| Formula | Case | Method | Remark | ΔE vs. bulk rutile (P42/mnm) [meV per cation] | Parent-crystal energy referenced to the bulk P42/mnm rutile phase [meV per cation] |
|---|---|---|---|---|---|
| (110) slab in vacuum with 4 cation layers cleaved from bulk α-PbO2-type TiO2 (space group Pbcn) | bare slab, Miller indices for a 4.5 × 5.5 × 4.9 Å cell | r²SCAN+rVV10 | not checked against measurements; these methods wrongly put other TiO2 phases below rutile | 351.7 | -26.6 |